DFT results

Compound	System	Theory	Remark	Mean ICOHP of the intact back bonds to Cu before the modification (surface Cu bonded to 1 O of the added atoms) [eV]	Mean ICOHP of the intact back bonds to Cu after the modification (surface Cu bonded to 1 O of the added atoms) [eV]
initially bare Cu(110), after adsorbing 11.2 O per nm²	0.72 nm² cell	r2SCAN+rVV10	a rebuilt layer, which a real surface needn't reach; from a provisional projection; r2SCAN+rVV10's magnetism here may be an artefact	-0.82	-0.79